Simulation summary

Pb3SnTi2O9 (Cmm2)
functional: DFT-PBEsol
energy of formation: -2.11 eV/atom